Computed values

CoAg2Al2 [Fmmm]
functional: WC
density of states within about 0.4 eV of the Fermi energy: 0.768 states/eV per atom
spin polarization ratio near the Fermi energy: -52.92 %
max. atomic spin moment ms: 1.729 μ_B

CuIn2 [Fm-3m]
functional: r2SCAN+D3(BJ)-ATM+SOC
density of states within about 0.4 eV of the Fermi energy: 0.312 states/eV per atom

GeSi3C3Sn [Amm2], As substituting for C (4-fold site), sublattice concentration 1/12
functional: r2SCAN
density of states within about 0.4 eV of the Fermi energy: 0.107 states/eV per atom

CaMg4Au2 [P42/mnm], neutral Mg vacancy, 28-atom cell
functional: rev-vdW-DF2
density of states within about 0.4 eV of the Fermi energy: 0.422 states/eV per atom

Pd4Cu5 [Immm], neutral Cu vacancy (next to 8 Cu and 4 Pd), 27-atom cell
functional: r2SCAN
density of states within about 0.4 eV of the Fermi energy: 0.619 states/eV per atom

CuPt7 [Fm-3m], Ag substituting for Cu, sublattice concentration 1/4
functional: LDA
density of states within about 0.4 eV of the Fermi energy: 1.143 states/eV per atom

Ni4Pt4Fe3 [Immm]
functional: PBEsol
density of states within about 0.4 eV of the Fermi energy: 1.063 states/eV per atom
spin polarization ratio near the Fermi energy: -33.73 %
max. atomic spin moment ms: 2.890 μ_B

La2PdZn [P21/m], neutral Zn vacancy, 32-atom cell
functional: HSE06
density of states within about 0.4 eV of the Fermi energy: 0.777 states/eV per atom

Cu2Ta [P6/mmm], Nb substituting for Ta, sublattice concentration 1/12
functional: r2SCAN
density of states within about 0.4 eV of the Fermi energy: 0.315 states/eV per atom

Ti5Pt3 [P-4m2]
functional: HSE12
density of states within about 0.4 eV of the Fermi energy: 0.429 states/eV per atom

Nb4TaN5 [Cm], O substituting for N (site 4 of 5), 10% O-doped
functional: r2SCAN
density of states within about 0.4 eV of the Fermi energy: 0.148 states/eV per atom

GaBa [P6_3/mmc]
functional: r2SCAN
density of states within about 0.4 eV of the Fermi energy: 0.869 states/eV per atom

B5N4P [Imm2], C substituting for N (site 2 of 2), sublattice concentration 1/20
functional: PBEsol
density of states within about 0.4 eV of the Fermi energy: 0.029 states/eV per atom

NbHf4S10 [C2/m]
functional: HSE12s
density of states within about 0.4 eV of the Fermi energy: 0.194 states/eV per atom

RhIrMnTa [I-4m2], Cr substituting for Mn, sublattice concentration 1/8
functional: PBEsol
density of states within about 0.4 eV of the Fermi energy: 0.856 states/eV per atom
spin polarization ratio near the Fermi energy: -1.86 %
net spin magnetization integrated over the cell: 0.440 μ_B
max. atomic spin moment ms: 2.739 μ_B

LaLuO2 [R-3m], neutral interstitial H, simulation box of 28 atoms
functional: HSEsol
density of states within about 0.4 eV of the Fermi energy: 0.171 states/eV per atom

Ga3Rh2Ru [P4/mmm], neutral Ru on the Rh site, simulation box of 24 atoms
functional: TM
density of states within about 0.4 eV of the Fermi energy: 0.375 states/eV per atom

Ni2PdCo3 [P-6m2]
functional: r2SCAN+rVV10
density of states within about 0.4 eV of the Fermi energy: 0.965 states/eV per atom
spin polarization ratio near the Fermi energy: -69.90 %
max. atomic spin moment ms: 2.058 μ_B

AlNiCoNb [F-43m], neutral Ni vacancy defect, simulation box of 32 atoms
functional: TM
density of states within about 0.4 eV of the Fermi energy: 0.730 states/eV per atom
spin polarization ratio near the Fermi energy: -32.41 %
net spin magnetization integrated over the cell: 9.68 μ_B
max. atomic spin moment ms: 1.077 μ_B

CuNiV2 [P4/mmm], neutral Cu on the Ni site, simulation box of 36 atoms
functional: r2SCAN
density of states within about 0.4 eV of the Fermi energy: 0.968 states/eV per atom

W (tungsten) [Pm-3n], substitutional Mn atom (12-fold site), sublattice concentration 1/32
functional: r2SCAN
density of states within about 0.4 eV of the Fermi energy: 0.412 states/eV per atom
spin polarization ratio near the Fermi energy: 7.22 %
net spin magnetization integrated over the cell: 1.75 μ_B
max. atomic spin moment ms: 2.510 μ_B

Ir6TaZr [P4/mmm]
functional: vdW-DF-C09
density of states within about 0.4 eV of the Fermi energy: 0.567 states/eV per atom

Au3O2 [R-3m]
functional: r2SCAN
density of states within about 0.4 eV of the Fermi energy: 0.410 states/eV per atom

Ge2SbS3 [P-1], Te substituting for Sb, sublattice concentration 1/6
functional: HISS
density of states within about 0.4 eV of the Fermi energy: 0.146 states/eV per atom